[DFT (r2SCAN)] Al2Pt4TiTh [R-3m]: Fermi-level DOS including spin-orbit effects = 0.38 per eV per atom
[DFT (r2SCAN)] Ru5FeTa2B2 [P4/mbm]: Fermi-level DOS including spin-orbit effects = 0.33 per eV per atom, SOC-corrected cohesive energy = 6.74 eV atom⁻¹